DFT results

| Crystal | Space group | System | Functional | Remark | Result |
|---|---|---|---|---|---|
| (110) Y2Sc3 surface | I4/mmm | 4.8 Å thin film | HSE06 | doubtful: it includes the strain energy of another functional's geometry | E_surf 0.97 J/m^2 |
| (100) Ca4PbTe5 surface | I4/mmm | 6.7 Å thin film | r2SCAN | - | conduction band minimum below the vacuum level 4.10 eV |
| (11-20) ordered In0.5Al0.5P0.5Sb0.5 surface | R3m | 8.4 Å thin film | r²SCAN+rVV10 | - | E_vac − E_VBM 5.14 eV |
| Rb6AsBi | P-6m2 | - | MN12-SX | - | theoretical band gap 0.17 eV |
| (11-20) BeZn4S5 surface | R3m | 3.7 Å thin film | HSE06 | - | E_vac − E_VBM 7.00 eV |
| Ni8Cu3 | C2/m | (100) surface, 3.8 Å film | PBEsol+DMFT | - | highest long-lived on-site d-electron moment in the paramagnetic (PM) phase 0.798 μB; max. instantaneous d moment 1.027 μB; quasi-particle mass in units of the bare band mass 4.750 |
| ordered Mg0.5Zn1.5SiO4 | Imm2 | Au substitutional on Mg (AuMg), site fraction 1/4 | LDA | - | cell spin magnetic moment 1 μB; highest spin magnetic moment among all atomic sites 0.315 μB |
| (001) Cs2VF4 surface | I4/mmm | 21.9 Å thin film | HSE06 | not the ground state | net magnetization 0.43 μ_B/atom |
| TiF | - | Cl substituting for F in a sheet, 1 in 18 | HSE06 | - | average DOS within approximately ±0.4 eV of the Fermi level 0.269 states/eV per atom |
| PtNi5Al6 | Cmmm | neutral interstitial C (C_i), simulation box of 36 atoms | r2SCAN | - | maximum displacement of a host atom from its unrelaxed position 0.333 Å |
| L12 Pt3Ag | Pm-3m | As substituting for Ag, 1 in 8 | HSE06 | - | substitution energy -0.50 eV |
| Ba2ZnAsSb | P21/m | neutral Ba vacancy (VBa) (3-fold site), relative to the pure elements, supercell of 30 atoms | HSE06 | doubtful: it includes the strain energy of another functional's geometry | formation energy 5.14 eV |